MACE-MPA-0 (machine-learned potential) predicts that a hafnium-on-titanium substitution in TiWAl6 in P4/mmm (1 in 4) has a substitution energy of 0.16 eV.
GGA-PBEsol gives KNa3Te2O6 in P-3 a hole effective mass (harmonic mean over directions) of 1.675 m₀ and a maximum phonon frequency at Γ (simulation cell) of 728.5 cm^-1.